First-principles data

## amorphous In-Ga oxide (In:Ga = 1:5), O atom (bonded to 1 In and 3 Ga; 3.59 Å from the defect) at an O vacancy (charge +2; the missing O was bonded to 1 In and 2 Ga; nearest metals Ga at 2.5 Å, In at 2.7 Å, In at 3.4 Å, Ga at 3.6 Å and Ga at 3.7 Å)
DFT-r2SCAN results
remark: not checked against measurements; a learned potential made the glass; includes a lasting rearrangement of the glass; without the cell's charged background, about 0.2 eV higher per unit of positive charge; with the core hole its sign may differ
initial-state O 1s binding-energy shift (relative to its element's mean in the defect-free film): 0.81 eV
initial-state O 1s binding-energy shift (relative to the same atom without the defect): 0.22 eV

## amorphous 1:4:1 indium-gallium-zinc oxide, O atom (bonded to 3 Ga; 2.56 Å from the defect) at an O vacancy holding two H (charge 0; as two H on metals; the missing O was bonded to 2 Ga and 1 Zn; nearest metals Ga at 1.8 Å, Ga at 2.4 Å, Zn at 2.6 Å, Ga at 3.0 Å and Ga at 3.6 Å)
DFT-r2SCAN results
remark: not checked against measurements; a learned potential made the glass; includes a lasting rearrangement of the glass; with the core hole its sign may differ
initial-state O 1s binding-energy shift (relative to its element's mean in the defect-free film): 0.48 eV
initial-state O 1s binding-energy shift (relative to the same atom without the defect): 0.60 eV

## amorphous ternary oxide containing indium and gallium in a mole ratio of 1 to 1, O atom (bonded to 2 In and 1 Ga; 3.28 Å from the defect) at an O vacancy (charge +2; the missing O was bonded to 3 In and 1 Ga; nearest metals In at 2.0 Å, In at 2.1 Å, Ga at 2.3 Å, In at 2.5 Å and Ga at 3.3 Å)
DFT-r2SCAN results
remark: not checked against measurements; a learned potential made the glass; without the cell's charged background, about 0.2 eV higher per unit of positive charge; with the core hole its sign may differ
initial-state O 1s binding-energy shift (relative to its element's mean in the defect-free film): -0.64 eV
initial-state O 1s binding-energy shift (relative to the same atom without the defect): 0.10 eV

## amorphous ternary oxide containing indium and zinc in a mole ratio of 5 to 1, O atom (bonded to 3 In; 3.63 Å from the defect) at an O vacancy (charge 0; the missing O was bonded to 3 In; nearest metals In at 1.8 Å, In at 1.9 Å, In at 2.2 Å, Zn at 3.4 Å and Zn at 3.5 Å)
DFT-r2SCAN results
remark: not checked against measurements; a learned potential made the glass; it may ionize in a larger cell; includes a lasting rearrangement of the glass; with the core hole its sign may differ
initial-state O 1s binding-energy shift (relative to its element's mean in the defect-free film): -0.17 eV
initial-state O 1s binding-energy shift (relative to the same atom without the defect): -0.11 eV

## amorphous ternary oxide containing indium and gallium in a mole ratio of 1 to 2, O atom (bonded to 1 In and 2 Ga; 3.28 Å from the defect) at an O vacancy holding one H (charge +1; as H on metal; the missing O was bonded to 1 In and 3 Ga; nearest metals Ga at 1.9 Å, Ga at 1.9 Å, Ga at 2.2 Å, In at 2.3 Å and Ga at 3.4 Å)
DFT-r2SCAN results
remark: not checked against measurements; a learned potential made the glass; without the cell's charged background, about 0.2 eV higher per unit of positive charge; with the core hole its sign may differ
initial-state O 1s binding-energy shift (relative to its element's mean in the defect-free film): 0.92 eV
initial-state O 1s binding-energy shift (relative to the same atom without the defect): 0.07 eV

## amorphous 1:3:2 indium-gallium-zinc oxide, O atom (bonded to 1 In and 2 Ga; 3.55 Å from the defect) at interstitial H (charge +1; as a hydroxyl; nearest metals Zn at 2.2 Å, Zn at 2.4 Å, In at 2.6 Å, Zn at 2.6 Å and Ga at 2.9 Å)
DFT-r2SCAN results
remark: not checked against measurements; a learned potential made the glass; without the cell's charged background, about 0.2 eV higher per unit of positive charge; with the core hole its sign may differ
initial-state O 1s binding-energy shift (relative to its element's mean in the defect-free film): 0.15 eV
initial-state O 1s binding-energy shift (relative to the same atom without the defect): -0.16 eV

## amorphous ternary oxide containing gallium and zinc in a mole ratio of 1 to 2, O atom (bonded to 2 Ga and 1 Zn; to 2 Ga and 2 Zn without the defect; 3.90 Å from the defect) at an O vacancy holding one H (charge -1; as H on metal; the missing O was bonded to 1 Ga and 3 Zn; nearest metals Zn at 1.3 Å, Ga at 1.7 Å, Zn at 2.0 Å, Zn at 2.1 Å and Zn at 3.2 Å)
DFT-r2SCAN results
remark: not checked against measurements; a learned potential made the glass; it may ionize in a larger cell; metals trap two of the electrons, and in HSE06 such forms are almost never as stable as charge +1; without the cell's charged background, about 0.2 eV higher per unit of positive charge; with the core hole its sign may differ
initial-state O 1s binding-energy shift (relative to its element's mean in the defect-free film): 0.30 eV
initial-state O 1s binding-energy shift (relative to the same atom without the defect): -0.34 eV

## amorphous In-Ga oxide (In:Ga = 3:1), O atom (bonded to 2 In and 1 Ga; 3.94 Å from the defect) at an O vacancy (charge 0; the missing O was bonded to 2 In and 1 Ga; nearest metals In at 1.9 Å, In at 2.1 Å, Ga at 2.1 Å, In at 3.4 Å and In at 3.5 Å)
DFT-r2SCAN results
remark: not checked against measurements; a learned potential made the glass; it may ionize in a larger cell; with the core hole its sign may differ
initial-state O 1s binding-energy shift (relative to its element's mean in the defect-free film): -0.12 eV
initial-state O 1s binding-energy shift (relative to the same atom without the defect): -0.04 eV

## amorphous In-Ga-Zn oxide (In:Ga:Zn = 4:1:1), O atom (bonded to 1 In, 1 Ga and 1 Zn; 3.79 Å from the defect) at interstitial H (charge -1; as a hydroxyl; nearest metals Ga at 2.4 Å, In at 2.7 Å, In at 2.7 Å, In at 2.9 Å and In at 3.1 Å)
DFT-r2SCAN results
remark: not checked against measurements; a learned potential made the glass; metals trap two of the electrons, and in HSE06 such forms are almost never as stable as charge +1; includes a lasting rearrangement of the glass; without the cell's charged background, about 0.2 eV higher per unit of positive charge; with the core hole its sign may differ
initial-state O 1s binding-energy shift (relative to its element's mean in the defect-free film): 0.48 eV
initial-state O 1s binding-energy shift (relative to the same atom without the defect): 0.31 eV

## amorphous In-Ga-Zn oxide (In:Ga:Zn = 3:1:1), O atom (bonded to 2 In and 1 Ga; 3.29 Å from the defect) at interstitial H (charge -1; as H on metal; nearest metals Zn at 1.6 Å, In at 2.0 Å, In at 2.7 Å, Ga at 3.1 Å and In at 3.4 Å)
DFT-r2SCAN results
remark: not checked against measurements; a learned potential made the glass; usually not the lowest form at this charge; without the cell's charged background, about 0.2 eV higher per unit of positive charge; with the core hole its sign may differ
initial-state O 1s binding-energy shift (relative to its element's mean in the defect-free film): -0.13 eV
initial-state O 1s binding-energy shift (relative to the same atom without the defect): -0.06 eV

## amorphous ternary oxide containing gallium and zinc in a mole ratio of 5 to 1, O atom (bonded to 3 Ga; 3.07 Å from the defect) at an O vacancy (charge 0; the missing O was bonded to 3 Ga; nearest metals Ga at 1.5 Å, Ga at 1.6 Å, Ga at 2.2 Å, Ga at 3.1 Å and Zn at 3.5 Å)
DFT-r2SCAN results
remark: not checked against measurements; a learned potential made the glass; with the core hole its sign may differ
initial-state O 1s binding-energy shift (relative to its element's mean in the defect-free film): -0.52 eV
initial-state O 1s binding-energy shift (relative to the same atom without the defect): -0.35 eV

## amorphous ternary oxide containing indium and zinc in a mole ratio of 1 to 1, O atom (bonded to 2 In and 2 Zn; 3.58 Å from the defect) at interstitial H (charge +1; as a hydroxyl; nearest metals In at 2.6 Å, In at 2.6 Å, In at 2.8 Å, Zn at 2.9 Å and Zn at 3.1 Å)
DFT-r2SCAN results
remark: not checked against measurements; a learned potential made the glass; without the cell's charged background, about 0.2 eV higher per unit of positive charge; with the core hole its sign may differ
initial-state O 1s binding-energy shift (relative to its element's mean in the defect-free film): 0.01 eV
initial-state O 1s binding-energy shift (relative to the same atom without the defect): 0.10 eV

## amorphous ternary oxide containing gallium and zinc in a mole ratio of 1 to 1, O atom (bonded to 2 Ga and 1 Zn; 2.69 Å from the defect) at an O vacancy (charge +2; the missing O was bonded to 2 Ga and 1 Zn; nearest metals Ga at 1.9 Å, Zn at 2.0 Å, Ga at 2.7 Å, Ga at 3.3 Å and Zn at 3.4 Å)
DFT-r2SCAN results
remark: not checked against measurements; a learned potential made the glass; without the cell's charged background, about 0.2 eV higher per unit of positive charge; with the core hole its sign may differ
initial-state O 1s binding-energy shift (relative to its element's mean in the defect-free film): -0.04 eV
initial-state O 1s binding-energy shift (relative to the same atom without the defect): 0.43 eV

## amorphous 3:2:1 indium-gallium-zinc oxide, O atom (bonded to 2 In, 1 Ga and 1 Zn; 3.39 Å from the defect) at interstitial H (charge +1; as a hydroxyl; nearest metals Ga at 2.4 Å, In at 2.5 Å, In at 2.8 Å, In at 2.9 Å and In at 3.0 Å)
DFT-r2SCAN results
remark: not checked against measurements; a learned potential made the glass; without the cell's charged background, about 0.2 eV higher per unit of positive charge; with the core hole its sign may differ
initial-state O 1s binding-energy shift (relative to its element's mean in the defect-free film): 0.57 eV
initial-state O 1s binding-energy shift (relative to the same atom without the defect): 0.44 eV

## amorphous ternary oxide containing indium and zinc in a mole ratio of 1 to 2, O atom (neighbours In at 2.10 Å (which has 6 O), In at 2.16 Å (5 O), In at 2.17 Å (6 O); 3.9 Å from the defect) at an O vacancy holding one H (charge -1; as H on metal; the missing O was bonded to 1 In and 3 Zn; nearest metals Zn at 1.9 Å, Zn at 2.1 Å, In at 2.3 Å, Zn at 2.4 Å and Zn at 2.8 Å)
DFT-r2SCAN results
remark: not checked against measurements; a learned potential made the glass; it may ionize in a larger cell; metals trap two of the electrons, and in HSE06 such forms are almost never as stable as charge +1; without the cell's charged background, about 0.2 eV higher per unit of positive charge; with the core hole its sign may differ
initial-state O 1s binding-energy shift (relative to its element's mean in the defect-free film): -0.50 eV
initial-state O 1s binding-energy shift (relative to the same atom without the defect): -0.41 eV

## amorphous In₂O₃, O atom (bonded to 4 In; 4.00 Å from the defect) at interstitial H (charge -1; as a hydroxyl; nearest metals In at 2.5 Å, In at 2.7 Å, In at 2.9 Å, In at 2.9 Å and In at 3.1 Å)
DFT-r2SCAN results
remark: not checked against measurements; a learned potential made the glass; the structure isn't a minimum in HSE06; it may ionize in a larger cell; metals trap two of the electrons, and in HSE06 such forms are almost never as stable as charge +1; without the cell's charged background, about 0.2 eV higher per unit of positive charge; with the core hole its sign may differ
initial-state O 1s binding-energy shift (relative to its element's mean in the defect-free film): 0.31 eV
initial-state O 1s binding-energy shift (relative to the same atom without the defect): 0.08 eV

## amorphous ternary oxide containing indium and zinc in a mole ratio of 1 to 3, O atom (bonded to 2 In and 2 Zn; 3.34 Å from the defect) at an O vacancy (charge +2; the missing O was bonded to 1 In and 3 Zn; nearest metals Zn at 2.1 Å, Zn at 2.1 Å, In at 2.5 Å, Zn at 2.8 Å and In at 3.3 Å)
DFT-r2SCAN results
remark: not checked against measurements; a learned potential made the glass; without the cell's charged background, about 0.2 eV higher per unit of positive charge; with the core hole its sign may differ
initial-state O 1s binding-energy shift (relative to its element's mean in the defect-free film): 0.29 eV
initial-state O 1s binding-energy shift (relative to the same atom without the defect): 0.12 eV

## amorphous ternary oxide containing gallium and zinc in a mole ratio of 1 to 5, O vacancy holding two H (charge +2)
DFT-r2SCAN results
remark: not checked against measurements; a learned potential made the glass; without the cell's charged background, about 0.2 eV higher per unit of positive charge; with the core hole its sign may differ; some sites include a lasting rearrangement of the glass
initial-state O 1s binding-energy shift (averaged over the O other than a hydroxyl's within 4 Å of the defect, relative to the same atoms without it, mean over 7 sites): 0.15 eV
initial-state O 1s binding-energy shift (averaged over the O other than a hydroxyl's within 4 Å of the defect, relative to the same atoms without it, lowest of 7 sites): -0.02 eV
initial-state O 1s binding-energy shift (averaged over the O other than a hydroxyl's within 4 Å of the defect, relative to the same atoms without it, highest of 7 sites): 0.23 eV

## low-density a-InGaZnO₄ model with ρ = 4.75 g·cm⁻³, O atom (bonded to 3 Ga; 2.52 Å from the defect) at an O vacancy holding one H (charge +1; as H on metal; the missing O was bonded to 2 In and 1 Ga; nearest metals Ga at 1.7 Å, In at 2.2 Å, In at 2.3 Å, Ga at 3.0 Å and Zn at 3.1 Å)
DFT-r2SCAN results
remark: not checked against measurements; a learned potential made the glass; without the cell's charged background, about 0.2 eV higher per unit of positive charge; with the core hole its sign may differ
initial-state O 1s binding-energy shift (relative to its element's mean in the defect-free film): 0.31 eV
initial-state O 1s binding-energy shift (relative to the same atom without the defect): -0.44 eV

## amorphous ternary oxide containing indium and zinc in a mole ratio of 2 to 1, O atom (bonded to 3 In and 1 Zn; 3.28 Å from the defect) at interstitial H (charge -1; as H on metal; nearest metals In at 1.8 Å, In at 1.9 Å, Zn at 2.9 Å, In at 3.0 Å and In at 3.2 Å)
DFT-r2SCAN results
remark: not checked against measurements; a learned potential made the glass; usually not the lowest form at this charge; without the cell's charged background, about 0.2 eV higher per unit of positive charge; with the core hole its sign may differ
initial-state O 1s binding-energy shift (relative to its element's mean in the defect-free film): -0.20 eV
initial-state O 1s binding-energy shift (relative to the same atom without the defect): 0.07 eV

## amorphous In-Ga oxide (In:Ga = 2:1), O atom (bonded to 2 In and 1 Ga; 3.71 Å from the defect) at an O vacancy holding one H (charge -1; as H on metal; the missing O was bonded to 2 In and 1 Ga; nearest metals Ga at 1.9 Å, In at 2.2 Å, In at 2.3 Å, In at 3.0 Å and In at 3.6 Å)
DFT-r2SCAN results
remark: not checked against measurements; a learned potential made the glass; it may ionize in a larger cell; metals trap two of the electrons, and in HSE06 such forms are almost never as stable as charge +1; includes a lasting rearrangement of the glass; without the cell's charged background, about 0.2 eV higher per unit of positive charge; with the core hole its sign may differ
initial-state O 1s binding-energy shift (relative to its element's mean in the defect-free film): 0.12 eV
initial-state O 1s binding-energy shift (relative to the same atom without the defect): -0.23 eV

## amorphous In-Ga-Zn oxide (In:Ga:Zn = 5:1:6), O atom (bonded to 2 In and 2 Zn; 3.35 Å from the defect) at interstitial H (charge +1; as a hydroxyl; nearest metals Zn at 2.4 Å, Zn at 2.4 Å, In at 2.6 Å, Ga at 2.7 Å and In at 2.9 Å)
DFT-r2SCAN results
remark: not checked against measurements; a learned potential made the glass; without the cell's charged background, about 0.2 eV higher per unit of positive charge; with the core hole its sign may differ
initial-state O 1s binding-energy shift (relative to its element's mean in the defect-free film): -0.08 eV
initial-state O 1s binding-energy shift (relative to the same atom without the defect): 0.04 eV

## amorphous In-Ga-Zn oxide (In:Ga:Zn = 2:3:1), O atom (bonded to 2 In and 1 Ga; 3.19 Å from the defect) at interstitial H (charge +1; as a hydroxyl; nearest metals Ga at 2.4 Å, Ga at 2.7 Å, Ga at 2.7 Å, Ga at 3.4 Å and In at 3.5 Å)
DFT-r2SCAN results
remark: not checked against measurements; a learned potential made the glass; without the cell's charged background, about 0.2 eV higher per unit of positive charge; with the core hole its sign may differ
initial-state O 1s binding-energy shift (relative to its element's mean in the defect-free film): 0.34 eV
initial-state O 1s binding-energy shift (relative to the same atom without the defect): -0.01 eV

## amorphous 1:2:1 indium-gallium-zinc oxide, O atom (of a hydroxyl; neighbours Ga at 1.99 Å (which has 5 O), Zn at 2.25 Å (4 O), In at 2.28 Å (6 O); H at 1.003 Å; 1.0 Å from the defect) at interstitial H (charge +1; as a hydroxyl; nearest metals Zn at 2.3 Å, In at 2.4 Å, Ga at 2.6 Å, In at 2.6 Å and Ga at 2.8 Å)
DFT-r2SCAN results
remark: not checked against measurements; a learned potential made the glass; without the cell's charged background, about 0.2 eV higher per unit of positive charge; with the core hole its sign may differ
initial-state O 1s binding-energy shift (relative to its element's mean in the defect-free film): 0.66 eV
initial-state O 1s binding-energy shift (relative to the same atom without the defect): 0.91 eV